Computed values

r2SCAN-D4//PBE0-D3(BJ) predicts that the gas-phase reaction Zn(OtBu)2 + H2S → Zn(OtBu)(SH) + tBuOH (remark: not checked against measurements) has a 298 K reaction enthalpy of -52.8 kJ/mol.

PW6B95-D3(BJ)//ωB97X-D3(BJ) predicts that the gas-phase reaction HfCpCl3 + Si(OH)3(Si(OH)3) → Hf(Si(OH)3)CpCl2 + SiCl(OH)3 (second reactant: a molecular model of an oxygen vacancy, which is an Si-Si bond; surface modeled: silica) (remark: not checked against measurements) has a ΔHr(T = 298 K) of 75.0 kJ/mol.

PW6B95-D3(BJ)//ωB97X-D3(BJ) predicts that the gas-phase abstraction Ir(EtCp)(cod) + CH3 → Ir(cyclo[C(CHCH3)CHCHCHCH])(cod) + CH4 (cod: 1,5-cyclooctadiene) (remark: the same calculation in ωB97M-V missed its lab check on transition metals' reaction enthalpies) has a ΔHr(T = 298 K) of -73.8 kJ/mol.

ωB97M-V//PBE0-D3(BJ) gives the gas-phase reaction SiMe3(NHtBu) → SiMe3(NH2) + Me2C=CH2 (remark: not checked against measurements) a 298 K reaction enthalpy of 60.7 kJ/mol, a Gibbs free energy of reaction at 298 K and 1 bar of 5 kJ/mol, a Gibbs free energy of reaction at 500 K and 1 bar of -35 kJ/mol and a Gibbs free energy of reaction at 700 K and 1 bar of -75 kJ/mol.

r2SCAN-D4//ωB97X-D3(BJ) predicts that the gas-phase abstraction Co(tmeda)Cl2 + CH3 → Co(tmeda)Cl + CH3Cl (tmeda: tetramethylethylenediamine) (remark: the same calculation in ωB97M-V missed its lab check on transition metals' reaction enthalpies) has a ΔHr(T = 298 K) of 70.4 kJ/mol.

CCSD(T)//PBE0-D3(BJ) gives the gas-phase reaction Ti(NHMe)(NMe2)3 → TiH(NMe2)3 + HN=CH2 (remark: not checked against measurements) a 298 K reaction enthalpy of 195.4 kJ/mol.

ωB97M-V//ωB97X-D3(BJ) gives the gas-phase protolysis RhCp(CO)2 + HI → RhI(CO)2 + CpH (remark: this method missed its lab check on transition metals' reaction enthalpies) a ΔHr(T = 298 K) of 70.1 kJ/mol, a ΔG of reaction at 100 °C and 1 bar of 58.1 kJ/mol, a ΔG of reaction at 200 °C and 1 bar of 55.0 kJ/mol, a ΔG of reaction at 300 °C and 1 bar of 52.1 kJ/mol and a ΔG of reaction at 400 °C and 1 bar of 49.3 kJ/mol.

PBE0-D3(BJ)//ωB97X-D3(BJ) gives the reaction of GaF3 with HCOOH to form Ga(HCOO)F2 and HF in the gas phase a ΔHr(T = 298 K) of -48.1 kJ/mol.

ωB97M-V//ωB97X-D3(BJ) gives the gas-phase reaction Hf(MeCp)2(CH3)2 + SiH3NHSiH3 → Hf(N(SiH3)2)(MeCp)2(CH3) + CH4 (second reactant: a molecular model of an imide bridge; surface modeled: silicon nitride) (remark: not checked against measurements) a ΔHr(T = 298 K) of -130.2 kJ/mol, a ΔG of reaction at 100 °C and 1 bar of -105.0 kJ/mol, a ΔG of reaction at 200 °C and 1 bar of -98.2 kJ/mol, a ΔG of reaction at 300 °C and 1 bar of -91.2 kJ/mol and a ΔG of reaction at 400 °C and 1 bar of -84.2 kJ/mol.

CCSD(T)//PBE0-D3(BJ) predicts that the gas-phase reaction As(OtBu)3 → As(OH)(OtBu)2 + Me2C=CH2 (remark: not checked against measurements) has a 298 K reaction enthalpy of 57.1 kJ/mol.

r2SCAN-D4//PBE0-D3(BJ) predicts that the gas-phase reaction HfEt(OMe)3 → HfH(OMe)3 + C2H4 (remark: not checked against measurements) has a 298 K reaction enthalpy of 124.2 kJ/mol.

ωB97M-V//PBE0-D3(BJ) predicts that the gas-phase reaction Ni(dmamp)2 + H2 → NiH(dmamp) + Hdmamp (dmamp: 1-dimethylamino-2-methyl-2-propoxo) (remark: not checked against measurements; a ground state's spin is unsure) has a 298 K reaction enthalpy of 156.6 kJ/mol, a Gibbs free energy of reaction at 298 K and 1 bar of 118 kJ/mol, a Gibbs free energy of reaction at 500 K and 1 bar of 93 kJ/mol and a Gibbs free energy of reaction at 700 K and 1 bar of 68 kJ/mol.

PBE0-D3(BJ) gives the gas-phase reaction Sn(NEtMe)4 + H2O → Sn(NEtMe)3(OH) + HNEtMe (remark: not checked against measurements) a 298 K reaction enthalpy of -29.9 kJ/mol and a reaction entropy at 298 K and 1 bar of 40 J/(mol K).

r2SCAN-D4//ωB97X-D3(BJ) gives the gas-phase protolysis BCl3 + H2O2 → BCl2OOH + HCl a ΔHr(T = 298 K) of -51.2 kJ/mol.

r2SCAN-D4//PBE0-D3(BJ) gives the gas-phase reaction Sb(iPr)3 → SbH(iPr)2 + propene (remark: not checked against measurements) a 298 K reaction enthalpy of 91.6 kJ/mol.

r2SCAN+rVV10//PBE0-D3(BJ) predicts that the gas-phase reaction cod → cyclo[CCH2CH2CHCHCH2CH2CH] + H (cod: 1,5-cyclooctadiene) (remark: not checked against measurements) has a ΔHr(T = 298 K) of 409.3 kJ/mol.